First-principles data

Within r²SCAN, BaCaS2O8 (space group R-3) is found to have a lowest q = 0 optical phonon frequency ν_opt (minus sign if imaginary) of 87.58 1/cm, an ε_∞ (isotropic average) of 2.619, an isotropically averaged refractive index n(λ → ∞) of 1.618 and a n_e − n_o of -0.023.

CuAuCdGeTe4 (space group I-4) (on the lattice of CuAuCdSiTe4) was studied in PET-OMAD-S (machine-learned potential), where its lowest q = 0 optical phonon frequency ν_opt (minus sign if imaginary) equals 24.66 1/cm.

PtTe2 (space group P-3m1) (+2.25% shear strain between [1-100] and [11-20]) was studied in PET-MAD-S 1.6 (machine-learned potential), where its lowest q = 0 optical phonon frequency ν_opt (minus sign if imaginary) equals 101.3 1/cm.

Within HSE, Ba2ZnO3 (space group Pnma) is found to have a lowest q = 0 optical phonon frequency ν_opt (minus sign if imaginary) of 48.38 1/cm.

Within MACE-MPA-0+D3(BJ) (machine-learned potential), Sc2SSeH2 (space group P-3m1) is found to have a lowest q = 0 optical phonon frequency ν_opt (minus sign if imaginary) of 128.1 1/cm.

Within HSEsol, Y2Ag2Ga (space group Cmmm) is found to have a lowest q = 0 optical phonon frequency ν_opt (minus sign if imaginary) of 63.89 1/cm.

Within GGA-PBEsol, PtPd2 (space group P-3m1) (+2% biaxial strain in the (0001) plane) is found to have a lowest q = 0 optical phonon frequency ν_opt (minus sign if imaginary) of 87.94 1/cm.

Li2AlIrO4 (space group P2/m) was studied in PET-OMat-S (machine-learned potential), where its lowest q = 0 optical phonon frequency ν_opt (minus sign if imaginary) equals 118.5 1/cm.

ScAgO (space group P4/nmm) (on the lattice of LuAgO) was studied in MACE-MPA-0 (machine-learned potential), where its lowest q = 0 optical phonon frequency ν_opt (minus sign if imaginary) equals 53.27 1/cm.

SiGe (space group Fmmm) (at 1 GPa) was studied in GFN1-xTB (tight binding), where its lowest q = 0 optical phonon frequency ν_opt (minus sign if imaginary) equals 82.78 1/cm.

V4GaGeC2 (space group P-6m2) was studied in GGA-PBEsol, where its lowest q = 0 optical phonon frequency ν_opt (minus sign if imaginary) equals 105.0 1/cm, its phonon-induced electrical resistivity parallel to the basal plane at 300 K equals 14.56 uOhm cm, its c-axis electron-phonon resistivity at 300 K equals 46.91 uOhm cm, its e-ph coupling constant equals 0.253 and its 300 K electron mean free path equals 7.346 nm.

LaRhP (space group I4_1md) (-2.4% uniaxial strain along [110], other dimensions held) was studied in r²SCAN, where its lowest q = 0 optical phonon frequency ν_opt (minus sign if imaginary) equals 87.12 1/cm.

Mg3PBr3 (space group Pm-3m) was studied in DFT-LDA, where its lowest q = 0 optical phonon frequency ν_opt (minus sign if imaginary) equals 39.42 1/cm.

Within GGA-PBEsol, CsScCdF6 (space group P312) is found to have a lowest q = 0 optical phonon frequency ν_opt (minus sign if imaginary) of 56.40 1/cm.

CdZn3S3Se (space group R3m) was studied in DFT-LDA, where its lowest q = 0 optical phonon frequency ν_opt (minus sign if imaginary) equals 42.26 1/cm.

Ba2MnO3 (space group Immm) (on the lattice of Sr2MnO3) was studied in r²SCAN, where its lowest q = 0 optical phonon frequency ν_opt (minus sign if imaginary) equals 105.7 1/cm.

HfPdAgSn (space group F-43m) was studied in DFT-LDA, where its lowest q = 0 optical phonon frequency ν_opt (minus sign if imaginary) equals 105.5 1/cm.

Within MACE-MPA-0 (machine-learned potential), Ba2SrGa2 (space group P-3m1) is found to have a lowest q = 0 optical phonon frequency ν_opt (minus sign if imaginary) of 56.36 1/cm.

Within GGA-PBEsol, CsH2N (space group Cm) (+1% biaxial strain in the (100) plane) is found to have a lowest q = 0 optical phonon frequency ν_opt (minus sign if imaginary) of 42.51 1/cm, an ε_∞ (isotropic average) of 2.946 and an isotropically averaged refractive index n(λ → ∞) of 1.716.

MgGa4As4Se (space group R3m) was studied in GGA-PBEsol, where its lowest q = 0 optical phonon frequency ν_opt (minus sign if imaginary) equals 33.93 1/cm.

Sr2CdI6 (space group C2/m) was studied in rVV10, where its lowest q = 0 optical phonon frequency ν_opt (minus sign if imaginary) equals 13.61 1/cm.

Within GGA-PBEsol, CaPd3Ge (space group P4mm) is found to have a lowest q = 0 optical phonon frequency ν_opt (minus sign if imaginary) of 97.98 1/cm, a phonon-induced electrical resistivity parallel to the basal plane at 300 K of 10.60 uOhm cm, a c-axis electron-phonon resistivity at 300 K of 6.888 uOhm cm, an e-ph coupling constant of 0.165 and a 300 K electron mean free path of 23.30 nm.

Mg2Al2S2Se3 (space group P-3m1) was studied in PET-MAD-S 1.6+D3(BJ) (machine-learned potential), where its lowest q = 0 optical phonon frequency ν_opt (minus sign if imaginary) equals 39.94 1/cm.

KAgF6 (space group R-3m) (at 6 GPa) was studied in r2SCAN+D4, where its lowest q = 0 optical phonon frequency ν_opt (minus sign if imaginary) equals -88.92 1/cm, its ε_∞ (isotropic average) equals 3.356 and its isotropically averaged refractive index n(λ → ∞) equals 1.832.